Within r²SCAN+rVV10, the reaction Zr-O + HF → Zr-F + H-O of one molecule with one Zr-O bond in amorphous phase of Zr2Al2O7 (lowest-lying among such bonds considered) (remark: this method missed its lab check on reaction energies; a learned potential made the glass; the search is unsure in glasses with a metal) is found to have a reaction energy relative to the gas-phase molecule and the pristine glass (negative = exothermic) of -1.55 eV. Within DD-RSH-CAM, gallium-site boron in corundum-type Ga2O3 (remark: this charge state isn't settled) is found to have a d_NN(B–O) at q = +4 of 1.39 Å, a B off-site displacement, q = +4 of 0.98 Å, a d_NN(B–O) at q = +3 of 1.41 Å, a B off-site displacement, q = +3 of 0.93 Å, a d_NN(B–O) at q = +1 of 1.40 Å and a B off-site displacement, q = +1 of 0.80 Å. Within LC-ωPBE-D3(BJ)/SMD//B3LYP-D4 with no outer waters and a literature proton hydration energy, the aqueous equilibrium [MoO2(HPO4)(OH)(H2O)2]⁻ ⇌ [MoO2(PO4)(OH)(H2O)]²⁻ + H2O + H⁺ (ligand, in any protonation state: phosphate) (remark: the same calculation in ωB97M-V/SMD missed its lab check; the method's mean absolute error on like measurements is 4.1 log units) is found to have an acid ionization constant (pK_a) at 25 °C of 5.6. HfO2 in the monoclinic P21/c phase with cation-site fractions of 3.12% Gd and 3.12% Sc and a compensating O-site vacancy fraction of 1.56% (fully relaxed Hf30GdScO63 supercell, one special quasi-random structure) was studied in r²SCAN+rVV10, where its Z*(Gd), mean equals 3.97 e, its Z*(Hf), mean equals 5.11 e, its Z*(Sc), mean equals 3.77 e and its Z*(O), mean equals -2.56 e. wurtzite-phase Al0.75Sc0.25N in which arsenic occupies 4.17% of the anion positions (fully relaxed Al36Sc12N46As2 supercell, one special quasi-random structure) was studied in r²SCAN+rVV10 (remark: not checked against measurements), where its unit-cell parameter a equals 3.256 Å and its c-axis length equals 5.043 Å. Within ωB97X-D3(BJ), the transition state of the gas-phase reaction Hf(MeCp)2(CH3)2 + Si(NH2)4 → Hf(NHSi(NH2)3)(MeCp)(CH3)2 + MeCpH (singlet path; second reactant: a molecular model of an amino group; surface modeled: silicon nitride; MeCpH: 1-methylcyclopentadiene) (remark: another of the model's groups binds in the highest saddle, which may lie too low) is found to have an imaginary frequency magnitude of 1512 cm-1, a Hf–N distance for the extra bond between the two reactants of 2.39 Å, a Hf-N Mayer bond order (extra bond between the reactants) of 0.42 and a Hirshfeld partial charge summed over the first reactant's atoms of -0.15 e. the aqueous cleavage of the In-O bond of In(OH)2(H2O)-OSn(OH)3 (a cluster model of an oxide of In, Ga, Zn or Sn, such as IGZO or ITO) by oxalic acid (3 additional explicit water molecules, 1 M etchant, pathway in which the metal first binds the incoming group) was studied in r²SCAN-D4/SMD//B3LYP-D4 (remark: this method missed its lab check; the change with temperature is unreliable; the metal has fewer neighbors than in many solids, so may react far more easily than its film; the metal may hold too few waters; ωB97M-V's barriers on metals are below measured ones; forms with a further bridge, which can be much lower, were left out), where its log10(k_Eyring/s⁻¹) per bond at 80 °C with 1 mol/L etchant equals 4.3. Within RPBE, a 2-atom Ir cluster on bare NiSi(010), in the setting Pnma, whose b is the shortest axis (putative global minimum, including any reaction with the surface) (remark: the same calculation in r2SCAN+rVV10 missed its lab check; may include a change of the surface itself; it reacts with the surface, and a lower structure may well be missing; the thin slab distorts; the surface is metastable, as it has a lower form) is found to have an energy gain per atom on clustering of isolated adatoms (positive if clustering is favorable) of 0.14 eV, an excess energy per atom relative to the bulk metal of -0.68 eV and a per-atom atomisation energy of the adsorbed cluster into gas-phase atoms, leaving the clean slab of 7.21 eV.